Simulation summary

Within r²SCAN, a (011) slab of ZnPdIr2Mg2Y3 in Amm2, #38 (terminated by a half-occupied layer of Mg over YMgPd) is found to have a work function of 3.35 eV.
In the lab, Ca3SiO5 (R3m) shows a formation enthalpy of -700.6 kcal/mol, or -3.376 eV/atom (hatrurite). Within r²SCAN, rhombohedral Ca3SiO5 in R3m is found to have a formation energy of -3.25 eV/atom.
Within r²SCAN with HSE06 band edges, substitutional silicon on the boron site (SiB) in Zn4B6O13 in I-43m, #217 (in the growth that favours it most) is found to have a formation energy with Fermi level in mid gap of 0.11 eV.
Within r²SCAN, the (0001) surface of K2SrCr2O8 in R-3m (ending in K over 3 O) is found to have a tensile surface stress averaged over directions of 0.3 N/m.
A (0001) slab of germanium triphosphide (GeP3) in R-3m, #166 (terminated by Ge over 3 P) was studied in r²SCAN, where its tensile surface stress averaged over directions equals 1.1 N/m.
Substitutional iron on the vanadium site (Fe_V) in tetragonal zircon bismuth vanadate in I41/amd, #141 (in the growth that favours it most) was studied in r²SCAN with HSE06 band edges (remark: further charges may be stable), where its formation energy with Fermi level at valence band top (charge +2) equals 0.06 eV, its formation energy with Fermi level at valence band top (charge +1) equals 0.25 eV, its formation energy with Fermi level at valence band top (charge 0) equals 1.65 eV, its formation energy with Fermi level at valence band top (charge -1) equals 3.12 eV and its formation energy with Fermi level at valence band top (charge -2) equals 4.39 eV.
A self-trapped electron polaron in GaCuSeS in I212121, #24 was studied in r²SCAN (remark: no self-trapped carrier was found), where its trapping energy equals 0.00 eV.
n = 3 Ruddlesden–Popper Ti3Sr4O10 was studied in r²SCAN, where its formation energy equals -3.41 eV/atom.